1. In0.625Ga0.375As/InAs on In0.625Al0.375As(001): HSE06 + SOC electron barrier from the first layer into the second -0.0871 eV, hole barrier from the first layer into the second -0.108 eV, theoretical first layer's gap 0.514 eV, theoretical second layer's gap 0.319 eV
2. Immm V3B4 (110) on a F-43m BeTe (110) substrate: r2SCAN+rVV10 shortest distance across 1.91 Å, interface dipole 0.411 eV
3. P4_12_12 Ti5Si4 (100) on a P-6m2 WC (10-10) substrate: r2SCAN+rVV10 work of separation 4.27 J/m², shortest distance across 1.85 Å, contact potential -1.61 eV
4. P21/c Ca3WO6(010) on R3c BiAlO3(11-20), fit 2: r2SCAN+rVV10 with HSE06 band edges valence offset (film less substrate) -0.704 eV, conduction offset (film less substrate) 0.235 eV
5. 2D heterostructure WSi2N4/MoTe2: r2SCAN+rVV10 with HSE06 band edges (remark: this method failed a lab check: barrier for holes) hole barrier from the lower sheet into the upper 0.657 eV
6. I4_1md NbP (001)/C2/c Al2Ge2O7 (110) interface: r2SCAN+rVV10 with HSE06 band edges (remark: this method failed a lab check: a barrier's change between two metals on one substrate) electron barrier 1.08 eV, hole barrier 4.58 eV
7. P2_12_12_1 BaSiO3 (001) on a P6_3mc InN (10-10) substrate: r2SCAN+rVV10 work of separation 1.41 J/m², shortest distance across 2.16 Å, interface dipole -1.47 eV
8. AuNpN (P4/nmm): r2SCAN density 13.66 g/cm³, energy above competing phases -28 meV/atom, cohesive energy 5.33 eV/atom, states at Fermi level 0.43 per eV per atom
9. Cmcm BaPdS2 (110) on a R3m MoS2 (0001) substrate: r2SCAN+rVV10 work of separation 0.405 J/m², shortest distance across 3.35 Å, interface dipole -1.17 eV
10. P-62m TaN (10-11) on a P4/nmm CuMnAs (001) substrate: r2SCAN+rVV10 work of separation 3.07 J/m², shortest distance across 1.89 Å, contact potential -0.656 eV
11. C2/c Y2SiO5 (10-1)/P-4m2 InGaSb2 (100) [zincblende (110)], fit 2: r2SCAN+rVV10 with HSE06 band edges valence offset (film less substrate) -3.46 eV, conduction offset (film less substrate) 2.99 eV
12. P2_12_12_1 BeO2H2 (011)/Pnma Ca2Ge (001): r2SCAN+rVV10 with HSE06 band edges valence offset (film less substrate) -5.85 eV, conduction offset (film less substrate) 1.05 eV
13. Fm-3m CoSi2 (111) on an I-42d MgGeP2 (110) substrate: r2SCAN+rVV10 shortest distance across 2.31 Å, interface dipole 0.544 eV
14. F-43m AlP (100)/C2/m PaOBr3 (10-1): r2SCAN+rVV10 with HSE06 band edges valence offset (film less substrate) 0.418 eV, conduction offset (film less substrate) -0.120 eV
15. R-3m Bi (0001)/R-3m KSmS2 (10-11) interface: r2SCAN+rVV10 with HSE06 band edges (remark: this method failed a lab check: a barrier's change between two metals on one substrate; 4f levels left out) electron barrier 1.13 eV, hole barrier 1.96 eV
16. Pm-3m NdZn (110)/F-43m AlAs (110) interface: r2SCAN+rVV10 with HSE06 band edges (remark: this method failed a lab check: a barrier's change between two metals on one substrate; 4f levels left out) electron barrier 0.605 eV, hole barrier 1.38 eV
17. P4_2/mnm MoO2 (100) on a C2/m As2Te3 (100) substrate: r2SCAN+rVV10 shortest distance across 3.09 Å, interface dipole 1.50 eV
18. Mn3N (P6_322): r2SCAN volume 11.9 Å³ per atom
19. R3m MoS2(0001) on P-3m1 SnSe2(0001): r2SCAN+rVV10 with HSE06 band edges valence offset (film less substrate) 0.518 eV, conduction offset (film less substrate) 0.660 eV
20. film of W on InP (110): r2SCAN with HSE06 band edges (remark: this method failed a lab check: a barrier's change between two contacts on one III–V crystal; this method failed a lab check: a barrier's change between two nitrides or other such compounds on Si or Ge) electron barrier 0.322 eV, hole barrier 1.01 eV
21. Fm-3m Ag (100) on a Fd-3m Ge (111) substrate, fit 3: r2SCAN+rVV10 shortest distance across 2.58 Å, interface dipole -0.579 eV
22. Fm-3m LaSe(100) on Pnma GeS(100): r2SCAN+rVV10 with HSE06 band edges (remark: this method failed a lab check: a barrier's change between two metals on one substrate) electron barrier 0.205 eV, hole barrier 1.48 eV
23. I4_1/amd Sn (100) on a Fm-3m CaO (100) substrate: r2SCAN+rVV10 shortest distance across 2.23 Å, interface dipole 1.61 eV
24. P6_3/mmc MoSe2 (0001) on a Fm-3m SnF3 (110) substrate: r2SCAN+rVV10 work of separation 0.204 J/m², shortest distance across 3.10 Å, interface dipole -0.0887 eV